{"compound": "BaSn2S3", "space_group": "I4/mmm", "method": "HSE06", "theoretical density [g/cc]": 4.705, "nearest-neighbor distance averaged over all atoms [Å]": 2.833, "a-axis lattice constant [Å]": 4.279, "cell parameter along the c axis [Å]": 18.15, "mean distance d_avg of the 6 nearest atoms from the Ba site [Å]": 3.083, "measured": "BaSn2S3 (β, orthorhombic): density = 4.819 g/cm³ (powder, experimental, below X-ray density)"}